Calculated properties

Formula, System, Method, Remark, ¹⁷O NMR quadrupolar coupling parameter C_Q [MHz]
amorphous InGaZnO4, "O atom (bonded to 1 In, 1 Ga and 1 Zn at 1.81 to 2.10 Å), defect-free, quenched sample 7", HSE06 on r²SCAN geometries, "such values missed their lab check; a learned potential made the glass; the sign means little, as η is near 1", -3.39